Calculated properties

Pb4CdS5 [Immm, orthorhombic]
functional: GGA-PBEsol
average electron effective mass: 0.19 m_0

HfZr2Se3S3 [Cm]
functional: r2SCAN-L
remark: doubtful
average electron effective mass: 0.64 m_0

Cs2Cu6S2TeSe [Cm]
functional: GGA-PBEsol
average electron effective mass: 0.50 m_0

Mg2Zn3STe4 [R3m, rhombohedral]
functional: DFT-LDA
average electron effective mass: 0.12 m_0

Mg2CdZnSe4 [P3m1, trigonal]
functional: r2SCAN+D3(BJ)-ATM
average electron effective mass: 0.16 m_0

LaBiPbSnO6 [R3, rhombohedral]
functional: vdW-DF
average electron effective mass: 0.73 m_0

Ag2HgGeTeS3 [P1, triclinic]
functional: PBEsol+D3(BJ)
average electron effective mass: 0.08 m_0

Cd3Zn3S2Te2Se2 [Pm, monoclinic]
functional: GGA-PBEsol
average electron effective mass: 0.07 m_0

OsGe [P2_13, cubic]
functional: DFT-LDA
remark: doubtful
average electron effective mass: 4.42 m_0

Ca2V2O7 [C2/m, monoclinic]
functional: r2SCAN+D3(BJ)-ATM
remark: doubtful
average electron effective mass: 2.07 m_0

InSbO3 [R-3, rhombohedral], 2D sheet, 3 layers
functional: PBEsol+D3
average electron effective mass: 2.06 m_0

ordered BaS0.25Se0.75 [R-3m, rhombohedral]
functional: GGA-PBEsol
average electron effective mass: 0.40 m_0